Al1 N2 Sc1 in C2/m
functional: PBEsol
remark: doubtful: the cell and its end members may not have kept one structure
mixing energy relative to AlN and ScN in the P63mc structure: 119.7 meV/atom